Task: estimate the GGA-PBEsol result for orthorhombic zinc silicon nitride (-0.75% uniaxial strain parallel to [100]).
Answer: ε(0) 9.6

Experiment gives unstrained ZnS (cubic (-43m), F-43m) a static permittivity of 8.37.
Q: What does GGA-PBE give for 4H-zinc sulfide ((0001) in-plane biaxial strain of -1.6%)?
A: The ε(0) is 9.1.

Task: estimate the GGA-PBEsol result for K$_{2}$PdC$_{2}$ (space group P$\bar{3}$m1) ((10$\bar{1}$0) in-plane biaxial strain of -0.75%).
Answer: ε(0) 11.6

Q: What does GGA-PBEsol give for AgNCO (space group R3m)?
A: The ε(0) is 6.6.

Q: What does GGA-PBE give for ScAlN2 (space group P3m1) (on the lattice of GaAlN2)?
A: The ε(0) is 10.5.

Task: estimate the r2SCAN+D3(BJ)-ATM result for KZnLaH6 (space group P3m1).
Answer: ε(0) 31.1

Q: What does DFT-LDA give for Mg3ZnO4 (space group P4/mmm) (-4.5% uniaxial strain along [001])?
A: The ε(0) is 13.0.

Task: estimate the GGA-PBEsol result for ScInN$_{2}$ (space group C2/m).
Answer: ε(0) 46.8

Q: What does GGA-PBE give for GaAl2P3 (space group P3m1) (on the lattice of GaAl2As3) (remark: doubtful)?
A: The ε(0) is 12.8.

When unstrained SiO2 (amorphous) is measured, the static permittivity is 3.9 (298 K).
Q: What does GGA-PBEsol give for silica (space group I4$_{1}$/amd) ((100) in-plane biaxial strain of +4.5%)?
A: The ε(0) is 12.1.

Experiment gives unstrained TiO2 (anatase, I41/amd) a static permittivity of 31 (298 K, at 1 MHz).
Q: What does GGA-PBEsol give for anatase titanium dioxide (space group I4$_{1}$/amd) (shear strain of +1.5% between the [100] and [001] directions) (remark: doubtful: differences from other cells or methods may come from unequal k-meshes, smearings or other settings)?
A: The ε(0) is 48.3.

Task: estimate the GGA-PBE result for Cd$_{4}$S$_{3}$Se (space group P3m1) ((0001) in-plane biaxial strain of -0.5%) (remark: doubtful).
Answer: ε(0) 10.4